First-principles data

* ZrS2, sheet, -0.75% uniaxial strain along a shortest lattice vector: PET-OMAD-S+D3(BJ) (machine-learned potential) (remark: without LO-TO splitting) highest Γ-point phonon frequency 345 cm-1
* 2H-CuScO2 (space group P63/mmc): DFT-PBE bulk modulus B0 136 GPa
* monoclinic Ga4As3P (space group No. 8), biaxially strained by -2% in the (001) plane: DFT-PBEsol conduction-band effective mass 0.14 mₑ; vs observed: GaP0.25As0.75 (alloy, F-43m): electron mass = 0.15 m_e (5.7e+18 carriers per cm³, 300 K, n-type, reflectivity and Faraday rotation)
* monoclinic TiWN (space group No. 8): rev-vdW-DF2 density of electronic states g(E) within roughly 0.2 eV on either side of the Fermi level 0.371 states/eV per atom
* monoclinic Si4Sb3Br3 (space group No. 11): DFT-HSE06 calculated bandgap 0.00 eV
* Mg2CdZnTe4 (space group R3m): MACE-MPA-0 (machine-learned potential) volume 33.8 A^3/atom
* MoSSe (space group P-6m2), -1% uniaxial strain along [0001]: GFN1-xTB (tight binding) (remark: doubtful: it relaxed to a cell whose proportions differ from the given one's by over 8%) volume 18.8 A^3/atom
* hexagonal EuCu5Sn (space group No. 194): PBE+U volume 16.6 A^3/atom
* monoclinic In3GaP4 (space group No. 8): PET-MAD-S 1.6 (machine-learned potential) isotropic shear modulus μ (Hill approximation) 34.58 GPa, isotropic Young's modulus in the Voigt–Reuss–Hill (VRH) scheme 88.60 GPa, νH 0.281, HV (empirical estimate) 5.221 GPa, polycrystalline longitudinal sound velocity 4.968 km/s, transverse elastic wave velocity in the polycrystal 2.741 km/s
* cubic perovskite SrSnO3, -1% strain applied along the [001] axis: DFT-PBE ΔE vs. the undeformed cell 1.175 meV/atom, uniaxial stress (+ tensile, − compressive) -2.557 GPa
* La2ScAlO6 (space group P4/mmm), at 5 GPa: AM05 calculated bandgap 2.87 eV
* L12 YPt3: DFT-PBEsol density of electronic states g(E) within roughly 0.2 eV on either side of the Fermi level 0.683 states/eV per atom, mean Fermi velocity ⟨vF⟩ 4.140 10⁵ m/s
* rhombohedral ZnO (space group No. 166), constrained to the NiO lattice: TASK calculated bandgap 2.88 eV; vs observed: unstrained ZnO (P63mc): band gap = 3.4 eV (0 K)
* trigonal InAlSeTe (space group No. 156), biaxially strained by +1.6% in the (0001) plane: rev-vdW-DF2 conduction-band effective mass 0.11 mₑ
* trigonal MoGeC2 (space group No. 156), +1.5% strain applied along the [0001] axis: DFT-r2SCAN density of electronic states g(E) within roughly 0.2 eV on either side of the Fermi level 0.424 states/eV per atom
* orthorhombic HfTa2NbC4 (space group No. 25): PET-OMAD-S (machine-learned potential) (remark: without LO-TO splitting) highest Γ-point phonon frequency 672 cm-1